Computed values

| crystal | symmetry | system | functional | remark | result |
|---|---|---|---|---|---|
| Al2Cr7 | P-3m1, No. 164 | - | OFR2 | - | DOS within ~0.2 eV of EF 0.748 states/eV per atom |
| GaZnBa | P-6m2, No. 187 | - | DFT-PBEsol | - | DOS within ~0.2 eV of EF 0.917 states/eV per atom; Fermi-surface average of vF 3.642 10⁵ m/s; Hill-averaged shear modulus GH 14.46 GPa; Young's modulus (Voigt–Reuss–Hill average) 38.54 GPa; single-crystal elastic constant C11 63.10 GPa; single-crystal elastic constant C12 35.63 GPa |
| GaTi3 | Pm-3n, No. 223 | - | hybrid DFT (HSE06) | - | DOS within ~0.2 eV of EF 0.777 states/eV per atom |
| YScC | P2/m | +2.4% uniaxial strain along [010], other dimensions held | MVS | - | DOS within ~0.2 eV of EF 0.607 states/eV per atom |
| SnAgLaSr | F-43m, No. 216 | - | DFT-PBEsol | - | DOS within ~0.2 eV of EF 0.527 states/eV per atom; Fermi-surface average of vF 3.211 10⁵ m/s; Hill-averaged shear modulus GH 23.12 GPa; Young's modulus (Voigt–Reuss–Hill average) 59.80 GPa; single-crystal elastic constant C11 72.62 GPa; single-crystal elastic constant C12 35.95 GPa |
| InAgCu3 | Cm, No. 8 | external pressure of 20 GPa | DFT-PBEsol | - | DOS within ~0.2 eV of EF 0.257 states/eV per atom |
| rock-salt HfN | Fm-3m, No. 225 | under uniaxial strain of -0.8% in the [111] direction | hybrid DFT (HSE06) | - | DOS within ~0.2 eV of EF 0.265 states/eV per atom; Fermi-surface average of vF 12.33 10⁵ m/s; E(ε) − E(0) 0.628 meV per atom; axial stress under uniaxial loading (tensile positive) -2.441 GPa |
| V2ZrS2Se4 | C2, No. 5 | - | r²SCAN+rVV10 | - | DOS within ~0.2 eV of EF 0.411 states/eV per atom; near-EF spin polarization 70.12 %; Hill-averaged shear modulus GH 23.71 GPa; Young's modulus (Voigt–Reuss–Hill average) 59.10 GPa; highest spin moment of any atom 1.327 μ_B; Poisson's ratio (Hill) 0.246 |
| NbS | Pm-3m, No. 221 | - | DFT (r2SCAN) | - | DOS within ~0.2 eV of EF 0.527 states/eV per atom |
| SnCu4 | I4/m, No. 87 | biaxially strained by -0.8% in the (001) plane | DFT (LDA) | - | DOS within ~0.2 eV of EF 0.262 states/eV per atom |
| Al4NiAg3 | P4/mmm, No. 123 | - | LDA (VWN) | - | DOS within ~0.2 eV of EF 0.339 states/eV per atom |
| Ti2TaSiC4 | P3m1, No. 156 | under uniaxial strain of -2.4% in the [0001] direction | DFT (r2SCAN) | - | DOS within ~0.2 eV of EF 0.250 states/eV per atom; E(ε) − E(0) 4.887 meV per atom; axial stress under uniaxial loading (tensile positive) -4.979 GPa |
| Cu2Au3V | P4/mmm, No. 123 | cell parameters taken from VPd3Cu2 | DFT-PBEsol | - | DOS within ~0.2 eV of EF 0.596 states/eV per atom; Drude plasma energy ħω_p averaged over directions 5.889 eV; ωp (basal plane) 6.298 eV; Drude ħω_p (c-axis component) 4.972 eV; (ρλ)_avg over directions 8.111 10⁻¹⁶ Ω m²; ρ0λ within the basal plane 6.973 10⁻¹⁶ Ω m² |
| NbVP2 | P-3m1, No. 164 | - | r²SCAN+SOC | - | DOS within ~0.2 eV of EF 0.540 states/eV per atom; Fermi-surface average of vF 2.646 10⁵ m/s |
| TiVGe | Ima2 | - | rev-vdW-DF2 | - | DOS within ~0.2 eV of EF 0.820 states/eV per atom |
| Al2Cu2NiRhHf2 | P-4m2, No. 115 | - | DFT-PBEsol | - | DOS within ~0.2 eV of EF 0.565 states/eV per atom; Hill-averaged shear modulus GH 30.79 GPa; Young's modulus (Voigt–Reuss–Hill average) 87.02 GPa; single-crystal elastic constant C11 239.2 GPa; single-crystal elastic constant C12 112.7 GPa; single-crystal elastic constant C13 148.1 GPa |
| Ni3In | Pm-3m | +2.4% uniaxial strain along [001], other dimensions held | DFT-PBEsol | - | DOS within ~0.2 eV of EF 1.054 states/eV per atom; Fermi-surface average of vF 2.261 10⁵ m/s; near-EF spin polarization -48.15 %; highest spin moment of any atom 0.258 μ_B; E(ε) − E(0) 5.043 meV per atom; axial stress under uniaxial loading (tensile positive) 5.239 GPa |
| WTa2Si2 | P4/mbm, No. 127 | - | DFT (LDA) | - | DOS within ~0.2 eV of EF 0.525 states/eV per atom |
| ZnAuCaSr | Amm2, No. 38 | - | HSE12 | - | DOS within ~0.2 eV of EF 0.515 states/eV per atom; Fermi-surface average of vF 5.346 10⁵ m/s |
| PtZr6Sb2 | P-62m, No. 189 | biaxially strained by +3.6% in the (11-20) plane | rev-vdW-DF2 | - | DOS within ~0.2 eV of EF 0.814 states/eV per atom; E(ε) − E(0) 31.48 meV per atom; mean in-plane stress (negative in compression) 6.125 GPa |
| Si3CSn2 | Imm2, No. 44 | - | rVV10 | - | DOS within ~0.2 eV of EF 0.147 states/eV per atom |
| Cd2RaSb2 | P-3m1, No. 164 | - | AM05+SOC | - | DOS within ~0.2 eV of EF 0.043 states/eV per atom |
| V2Nb2CN3 | Pm, No. 6 | - | HISS | doubtful: the run may have ended in a false, metastable or unconverged electronic or spin state | DOS within ~0.2 eV of EF 0.220 states/eV per atom |
| CoSnGe | F-43m, No. 216 | - | r²SCAN+rVV10 | - | DOS within ~0.2 eV of EF 0.492 states/eV per atom |